DFT results

According to r2SCAN+rVV10, a surface O atom (bonded to 3 In, and to In of the adsorbate; 0.4 Å below the adsorbate-free surface's top heavy atom) beside the adsorbed product of the step O-InMe2* + O3 → O-InMe(CH2-OOOH)* (earlier: InMe3 binds at O-H and loses Me as CH4) on hydroxylated bixbyite In2O3(111), with 3.4 bridging OH per nm² (coverage 0.56 per nm²) (remark: the product may have lower forms) has a distance from O to its nearest bonded In neighbour of 2.18 Å, a longest O-In bond distance of 2.28 Å and an O–In bond length to the adsorbate of 2.12 Å.